Simulation summary

DFT-r2SCAN gives carbon dioxide in P3_221 (at a pressure of 9 GPa) an enthalpy relative to the P6222 structure of -225.8 meV/atom.
DFT-PBEsol gives Mg2Ni intermetallic in I4/mcm (at a pressure of 20 GPa) (remark: doubtful: it includes the strain energy of another functional's geometry) an enthalpy relative to the P6222 structure of 8.17 meV/atom.